First-principles data

rev-vdW-DF2 run on the reaction Ru(cymene)(chd)* → Ru(cymene)* + chd* on Ru(0001) precovered with 5.0 H per nm², 1.59 nm² cell, chd: 1,3-cyclohexadiene, cymene: p-cymene (remark: this method missed its lab check on clean surfaces' barriers; the search may have missed a lower arrangement of the layer; the path may rise further; only an estimate, as no saddle converged) finished: reaction barrier measured from the adsorbed reactant = 1.16 eV